Calculated properties

Q: What does PBEsol give for mercury manganese selenide (HgMnSe₂) (space group R3m, no. 160) (remark: not the ground state; without LO-TO splitting)?
A: The highest zone-center phonon is 221 cm-1.

Q: What does r2SCAN give for Lu3ZrO (space group Pm-3m) (remark: without LO-TO splitting)?
A: The highest zone-center phonon is 321 cm-1.

Q: What does HSE06 give for intermetallic Ni₇Cu (space group Fm3̄m, no. 225) (fixed Pd₇Cu cell) (remark: doubtful)?
A: The density of states within about 0.2 eV of the Fermi level is 0.290 states/eV per atom.

Task: estimate the r2SCAN result for scandium sulfide (Sc₂S₃) (space group C2/c, no. 15).
Answer: mean distance from S to its 4 nearest neighbours 2.578 Å

Q: What does PET-MAD-S 1.6 (machine-learned potential) give for hafnium aluminum silicide (Hf₂AlSi₂) (space group Immm, no. 71) (biaxially strained by -0.8% in the (010) plane) (remark: without LO-TO splitting)?
A: The highest zone-center phonon is 456 cm-1.

Task: estimate the MN15-L result for 1T-VSe₂ (space group P3̄m1, no. 164).
Answer: magnetic moment 0.35 μB/atom

Task: estimate the PBEsol result for HfSn₂GeO₈ (space group Cmmm, no. 65).
Answer: electron effective mass 0.27 m_e

Task: estimate the LDA result for strontium cobalt gold carbide (Sr₂CoAuC) (space group P4/mmm, no. 123).
Answer: density of states within about 0.2 eV of the Fermi level 0.440 states/eV per atom

Q: What does PBEsol give for AsNbO₄ (space group Cmc2₁, no. 36)?
A: The lowest optical phonon at the zone centre (negative if imaginary) is -177.6 cm⁻¹, the mean electronic relative permittivity is 6.084 and the long-wavelength refractive index (mean over directions) is 2.467.

Q: What does HSE06 give for CuSiS3 (space group C2/m)?
A: The largest spin moment on one atom is 0.465 μB.

Q: What does LDA give for iron zinc silicide (Fe₆ZnSi) (space group P4/mmm, no. 123) (remark: doubtful: it relaxed to a cell whose proportions differ from the given one's by over 8%)?
A: The formation energy is -0.18 eV/atom.

Task: estimate the PBEsol result for Cs2Rb4OTe2 (space group C2/m).
Answer: electron effective mass 0.26 m_e